Simulation summary

Compound  Symmetry  Theory  ΔEf [eV atom⁻¹]
SnY2Se5  C2/m  r2SCAN+rVV10  -1.47
GaAgPd2  P4/mmm  r2SCAN meta-GGA  -0.45
BiAuLi2  P-3m1  r2SCAN meta-GGA  -0.45
NiSiSe  Pca21  r2SCAN+rVV10  -0.35
BaSnWO6  P312  PBE0  -2.26
Fe7O10  C2/m  r2SCAN+U  -1.60
Fe3CoO6  R3  HSE06 hybrid DFT  -1.60
InBi2O6  P42/mnm  r2SCAN meta-GGA  -1.21
AgCsBTe2  C222  r2SCAN+rVV10  -0.32
MoFeCl6  R3  r2SCAN+U+rVV10  -1.19
Y2Te3  C2/m  r2SCAN+rVV10  -1.63
PdRb2O2  Immm  DFT (PBEsol)  -1.01